Calculated properties

CaGa2Se4 (I-4); rev-vdW-DF2; density ρ 4.50 g cm⁻³ [experimental value: CaGa2Se4 (BaIn2Se4 type, Fddd): density = 4.68 g/cm³ (directly measured density)]
MoMnN₂ (R3m, rhombohedral); DFT-r2SCAN; average volume per atom 10.0 Å³/atom
CdMgI₄ (R-3m, rhombohedral); vdW-DF3-opt2; net magnetic moment μ 0.00 Bohr magnetons per atom
Ni₄ZnO₅ (C2/m, monoclinic); DFT (r²SCAN); Eg (r2SCAN starting point of G0W0) 2.30 eV
SnTlCl₃ (Pnma, orthorhombic); DFT-PBE; density ρ 4.11 g cm⁻³; decomposition energy ΔEd (compound minus competing phases) 11 meV/atom; cohesive energy per atom 2.96 eV atom⁻¹
Os₂USi₂ (I4/mmm, tetragonal); DFT-r2SCAN; enthalpy of formation -0.68 eV atom⁻¹
NaRbSe (Pnma, orthorhombic); r²SCAN+rVV10; average volume per atom 29.3 Å³/atom
CuMgLi₃N₂ (Imma, orthorhombic); DFT-HSE06; net magnetic moment μ 0.00 Bohr magnetons per atom